DFT results

| Compound | Symmetry | Case | Method | Remark | Result |
|---|---|---|---|---|---|
| gallium arsenide | - | gallium antisite on the arsenic site paired with a gallium antisite on the arsenic site, charge -1, spin 1/2, about C1 symmetry, nucleus: As with 4 Ga at 2.45 to 2.49 Å, 4.14 Å from the atom with the most spin | DD-PBE0 on HSE06 geometries | sensitive to the k-mesh | net spin on the atom (in its Voronoi cell) 0.040 electrons |
| monoclinic hafnium oxide | P2<sub>1</sub>/c | substitutional niobium impurity at the hafnium site paired with a substitutional scandium impurity at the hafnium site, charge -1, spin 1/2, about C1 symmetry, nucleus: Hf with 7 O at 2.05 to 2.25 Å, 3.4 Å from the atom with the most spin | HSE06 | - | net spin on the atom (in its Voronoi cell) 0.006 electrons; net d spin on the atom (in its PAW sphere) 0.005 electrons |
| 4H-SiC | P63mc | As on Si's site next to Sc on Si's site, 4H polytype, charge +1, spin 1/2, on the hexagonal site of Si and the quasi-cubic site of Si, about Cs symmetry, nucleus: Si with 4 C at 1.86 to 1.90 Å, 1.88 Å from the atom with the most spin | DD-PBE0 on HSE06 geometries | - | net spin on the atom (in its Voronoi cell) 0.006 electrons |
| gallium phosphide | - | vacant phosphorus site paired with an interstitial hydrogen atom, charge +1, spin 1/2, about Cs symmetry, nucleus: Ga with 1 H at 1.60 Å and 3 P at 2.35 to 2.36 Å, 3.91 Å from the atom with the most spin | r2SCAN on HSE06 geometries | this charge is never the stable one | net spin on the atom (in its Voronoi cell) 0.034 electrons |
| α-Al2O3 | R-3c | Hf on Al's site next to a vacancy of Al, charge +1, spin 3/2, about C1 symmetry, nucleus: Hf with 6 O at 1.92 to 2.25 Å, part of the defect, 4.34 Å from the atom with the most spin | DD-PBE0 on HSE06 geometries | the ground state is unsure | net spin on the atom (in its Voronoi cell) -0.001 electrons |
| cubic Y2O3 | Ia-3 | Al on Y's site next to a vacancy of O, charge +1, spin 1/2, on the Y site with 6 O at a mean 2.28 Å, about C1 symmetry, nucleus: Y with 5 O at 2.21 to 2.37 Å, with the most spin | DD-PBE0 on HSE06 geometries | - | net spin on the atom (in its Voronoi cell) 0.237 electrons |
| indium phosphide | - | substitutional gallium impurity at the phosphorus site, charge 0, spin 1, about C3v symmetry, nucleus: P with 4 In at 2.53 to 2.56 Å, 4.34 Å from the atom with the most spin, mean of 3 alike | DD-PBE0 on HSE06 geometries | the ground state is unsure | net spin on the atom (in its Voronoi cell) 0.027 electrons |
| diamond-cubic Ge | Fd-3m | Cu on Ge's site, at the measured lattice, charge 0, spin 1/2, about Cs symmetry, nucleus: Ge with 4 Ge at 2.45 to 2.46 Å, 6.17 Å from the atom with the most spin, mean of 2 alike | r2SCAN on HSE06 geometries | probably depends on the cell's size; sensitive to the k-mesh | net spin on the atom (in its Voronoi cell) 0.029 electrons |
| diamond cubic Si | Fd-3m | Pt on Si's site next to interstitial Na, charge 0, spin 1/2, about C1 symmetry, nucleus: Si with 1 Pt at 2.33 Å and 3 Si at 2.33 to 2.38 Å, 2.33 Å from the atom with the most spin | PBEsol on HSE06 geometries | the ground state is unsure | net spin on the atom (in its Voronoi cell) 0.108 electrons |
| hafnon (hafnium silicate) | - | substitutional boron impurity at the silicon site paired with a vacant oxygen site, charge +2, spin 1/2, about Cs symmetry, nucleus: Si with 4 O at 1.62 to 1.63 Å, 3.34 Å from the atom with the most spin, mean of 2 alike | DD-PBE0 on HSE06 geometries | - | net spin on the atom (in its Voronoi cell) -0.001 electrons |
| monoclinic ZrO2 | P21/c | Y on Zr's site next to interstitial H, charge -1, spin 1/2, about C1 symmetry, nucleus: Zr with 7 O at 2.05 to 2.29 Å, 5.7 Å from the atom with the most spin | PBEsol on HSE06 geometries | this charge is never the stable one | net spin on the atom (in its Voronoi cell) 0.011 electrons |
| ordered Hf<sub>0.5</sub>Zr<sub>0.5</sub>O<sub>2</sub> | Pc | substitutional fluorine impurity at the oxygen site paired with a substitutional scandium impurity at the hafnium site, polar orthorhombic phase, Hf and Zr in alternate (001) planes, charge -1, spin 1/2, on the O site with 2 Hf and 1 Zr at a mean 2.11 Å, about C1 symmetry, nucleus: F with 1 Sc at 2.13 Å, 1 Hf at 2.24 Å and 1 Zr at 2.34 Å, part of the defect, 2.34 Å from the atom with the most spin | r2SCAN on HSE06 geometries | - | net spin on the atom (in its Voronoi cell) 0.010 electrons |